Calculated properties

Sr2GaSbO6 (space group I4/m) was studied in r²SCAN for the defects, against the other code's G0W0 band edges, where its p-type pinning energy E_pin(p) − E_VBM(G₀W₀) equals 2.04 eV and its E_CBM(G0W0) − E_F at the n-type doping limit equals -0.11 eV.
MoO48Pb15Zr16 (space group P1) was studied in r2SCAN, where its mean atomic volume equals 14.4 A^3/atom.